Simulation summary

cubic Ba2PdPuO6 (No. 225) was studied in DFT (r2SCAN), where its ΔE to next VB (same spin) equals 0.18 eV.
Within r2SCAN+rVV10, triclinic K3Pb2Cl8 (No. 2) is found to have a ΔE to next VB (same spin) of 0.11 eV.
Within DFT (r2SCAN), rhombohedral Na2AmAtO6 (No. 148) is found to have a ΔE to next VB (same spin) of 0.00 eV.
Within r2SCAN+rVV10, CsGdSiS4 (P212121) is found to have a ΔE to next VB (same spin) of 0.00 eV.
Within r2SCAN+rVV10, tetragonal RaMnSbF (No. 129) is found to have a ΔE to next VB (same spin) of 0.00 eV.
Within DFT (r2SCAN), orthorhombic Tl2CuMnS4 (No. 70) is found to have a ΔE to next VB (same spin) of 0.28 eV.
Within DFT (r2SCAN), tetragonal ThMnPN (No. 129) is found to have a ΔE to next VB (same spin) of 0.00 eV.
Ra4CaMn2MoO12 (R3m) was studied in r2SCAN+U, where its ΔE to next VB (same spin) equals 0.00 eV.
tetragonal GdYbV2O8 (No. 119) was studied in DFT (r2SCAN), where its ΔE to next VB (same spin) equals 0.00 eV.
hexagonal CrV4S8 (No. 194) was studied in DFT (r2SCAN), where its ΔE to next VB (same spin) equals 0.00 eV.
Within r2SCAN+U, Na3CoSc3O8 (R-3m) is found to have a ΔE to next VB (same spin) of 0.06 eV.
Within r2SCAN+rVV10, monoclinic K2MgPuSe4 (No. 10) is found to have a ΔE to next VB (same spin) of 0.12 eV.
Within r2SCAN+U, trigonal FePtSbO6 (No. 163) is found to have a ΔE to next VB (same spin) of 0.07 eV.
rhodochrosite (MnCO3) (R-3c) was studied in r2SCAN+U, where its ΔE to next VB (same spin) equals 0.08 eV.
Within DFT (r2SCAN), monoclinic Na3Sr2OsO6 (No. 12) is found to have a ΔE to next VB (same spin) of 0.03 eV.
monoclinic Ag2Cr3TaS8 (No. 10) was studied in DFT (r2SCAN), where its ΔE to next VB (same spin) equals 0.03 eV.
monoclinic Sr3Ce2PuAs6 (No. 12) was studied in r2SCAN+rVV10, where its ΔE to next VB (same spin) equals 0.08 eV.
Within r2SCAN+U, Ca2VO4 (P21/c) is found to have a ΔE to next VB (same spin) of 0.00 eV.
Within DFT (r2SCAN), rhombohedral Rb2Cu3PdF12 (No. 166) is found to have a ΔE to next VB (same spin) of 0.00 eV.
Within r2SCAN+U+rVV10, trigonal CsSnVBr6 (No. 149) is found to have a ΔE to next VB (same spin) of 0.14 eV.
monoclinic MnI2·2H2O (No. 12) was studied in r2SCAN+U+rVV10, where its ΔE to next VB (same spin) equals 0.53 eV.
Within r2SCAN+U, monoclinic Cu2NiO4 (No. 12) is found to have a ΔE to next VB (same spin) of 0.08 eV.
Within r2SCAN+U, Ca3Cr2O7 (I4/mmm) is found to have a ΔE to next VB (same spin) of 0.07 eV.
orthorhombic Ba2FeInO5 (No. 36) was studied in r2SCAN+U, where its ΔE to next VB (same spin) equals 0.00 eV.